Computed values

PBEsol gives CsAlO2 (Fd-3m) (+2% biaxial strain in the (001) plane, other dimensions held) a ΔE vs. the undeformed cell of 7.953 meV atom⁻¹ and an average of the two in-plane principal stresses (tension taken as positive) of 3.884 GPa.

PBE gives Ga$_2$AlAsSb$_2$ (Imm2, #44) (-3% biaxial strain in (001), no Poisson relaxation) a ΔE vs. the undeformed cell of 20.87 meV atom⁻¹ and an average of the two in-plane principal stresses (tension taken as positive) of -4.158 GPa.

MEAM (force field) gives MnFeCoNi5 (Pmm2) (+0.5% biaxial strain in the (001) plane) a ΔE vs. the undeformed cell of 0.428 meV atom⁻¹ and an average of the two in-plane principal stresses (tension taken as positive) of 1.206 GPa.

CHGNet 0.3.0 (machine-learned potential) gives ZrSi$_2$O$_6$ (C222, #21) (under +1.5% shear between [001] and [100]) a ΔE vs. the undeformed cell of 0.217 meV atom⁻¹ and a τ$_{shear}$ of 0.283 GPa.

PBE gives cesium tin(IV) iodide (Fm-3m, #225) ((110) biaxial strain, ε = -1%) a ΔE vs. the undeformed cell of 0.421 meV atom⁻¹ and an average of the two in-plane principal stresses (tension taken as positive) of -0.142 GPa.

PBE+D3 gives InGaP2 (P3m1) (+0.8% biaxial strain in the (0001) plane) a ΔE vs. the undeformed cell of 1.372 meV atom⁻¹ and an average of the two in-plane principal stresses (tension taken as positive) of 1.165 GPa.

MACE-MPA-0 (machine-learned potential) gives Be$_3$MnCoZn$_3$ (P-4m2, #115) (under +3% shear between [110] and [001]) a ΔE vs. the undeformed cell of 3.056 meV atom⁻¹ and a τ$_{shear}$ of 2.951 GPa.

PBEsol predicts that ScCuS$_2$ (P3m1, #156) (uniaxially strained by -0.8% along [0001]) has a ΔE vs. the undeformed cell of 0.517 meV atom⁻¹ and a σ (uniaxial, tension positive) of -1.058 GPa.

PBE predicts that SiC$_4$ (R3m, #160) ((0001) biaxial strain, ε = +2%) has a ΔE vs. the undeformed cell of 12.83 meV atom⁻¹ and an average of the two in-plane principal stresses (tension taken as positive) of 13.25 GPa.

GFN1-xTB (tight binding) gives ordered Al$_{0.5}$Ga$_{1.5}$O$_3$ (R3, #146) (+3% biaxial strain in (0001), no Poisson relaxation) a ΔE vs. the undeformed cell of 19.29 meV atom⁻¹ and an average of the two in-plane principal stresses (tension taken as positive) of 9.331 GPa.

MACE-MPA-0+D3(BJ) (machine-learned potential) gives lanthanum copper oxyselenide (P4/nmm, #129) (uniaxially strained by +2% along [100]) a ΔE vs. the undeformed cell of 2.473 meV atom⁻¹ and a σ (uniaxial, tension positive) of 2.199 GPa.

PET-OMat-S (machine-learned potential) predicts that CdNiO2 (R-3m) (+1.2% biaxial strain in the (0001) plane) has a ΔE vs. the undeformed cell of 2.796 meV atom⁻¹ and an average of the two in-plane principal stresses (tension taken as positive) of 3.230 GPa.

MACE-MPA-0 (machine-learned potential) predicts that Be2YNbSi2 (P-3m1) (+2% biaxial strain in the (0001) plane) has a ΔE vs. the undeformed cell of 9.888 meV atom⁻¹ and an average of the two in-plane principal stresses (tension taken as positive) of 5.100 GPa.

CHGNet 0.3.0 (machine-learned potential) predicts that CuFeV4O12 (P-1) (-1% uniaxial strain along [100]) has a ΔE vs. the undeformed cell of 0.140 meV atom⁻¹ and a σ (uniaxial, tension positive) of -0.312 GPa.

LDA gives InGaO$_3$ (R3c, #161) ((11-20) biaxial strain, ε = +1.6%) a ΔE vs. the undeformed cell of 4.921 meV atom⁻¹ and an average of the two in-plane principal stresses (tension taken as positive) of 4.408 GPa.

PBE predicts that MgZnO2 (P3m1) (+1.5% biaxial strain in the (11-20) plane) has a ΔE vs. the undeformed cell of 3.035 meV atom⁻¹ and an average of the two in-plane principal stresses (tension taken as positive) of 2.726 GPa.

GFN1-xTB (tight binding) predicts that CoNi$_3$Si$_8$ (Cmmm, #65) ((001) biaxial strain, ε = +3%) has a ΔE vs. the undeformed cell of 8.513 meV atom⁻¹ and an average of the two in-plane principal stresses (tension taken as positive) of 3.257 GPa.

SevenNet-l3i5 (machine-learned potential) gives Mn$_3$IrN (P-4m2, #115) (uniaxially strained by -1.6% along [100]) (remark: doubtful) a ΔE vs. the undeformed cell of 1.570 meV atom⁻¹ and a σ (uniaxial, tension positive) of -2.164 GPa.

PBEsol gives Y$_2$GeSiO$_7$ (Cm, #8) (uniaxially strained by +2% along [001]) a ΔE vs. the undeformed cell of 1.747 meV atom⁻¹ and a σ (uniaxial, tension positive) of 2.256 GPa.

SevenNet-l3i5 (machine-learned potential) predicts that ordered Si$_{0.5}$Ge$_{0.5}$ (R-3m, #166) ((0001) biaxial strain, ε = -2%) has a ΔE vs. the undeformed cell of 9.284 meV atom⁻¹ and an average of the two in-plane principal stresses (tension taken as positive) of -3.468 GPa.

SevenNet-l3i5 (machine-learned potential) gives MnS2 (Pnnm) (-1.5% uniaxial strain along [100]) a ΔE vs. the undeformed cell of 1.610 meV atom⁻¹ and a σ (uniaxial, tension positive) of -2.410 GPa.

PBE predicts that ScInGaAlO$_6$ (R3, #146) (+3% biaxial strain in (0001), no Poisson relaxation) (remark: doubtful) has a ΔE vs. the undeformed cell of 25.73 meV atom⁻¹.

PET-MAD-S 1.6+D3(BJ) (machine-learned potential) gives bismuth sulfide (Pnma, #62) (uniaxially strained by +1% along [010]) a ΔE vs. the undeformed cell of 0.515 meV atom⁻¹ and a σ (uniaxial, tension positive) of 0.662 GPa.

PET-OMAD-S+D3(BJ) (machine-learned potential) gives CdI2-type nickel dioxide ((0001) biaxial strain, ε = -1.5%) a ΔE vs. the undeformed cell of 5.744 meV atom⁻¹ and an average of the two in-plane principal stresses (tension taken as positive) of -6.477 GPa.